Crystal; Symmetry; Functional; Remark; E_mix (ref. K₂PbSSe and K₂PbSTe, both P21/m) [meV atom⁻¹]
Pb₂K₄S₂TeSe; #6; hybrid DFT (HSE06); doubtful: it includes the strain energy of another functional's geometry; 1.848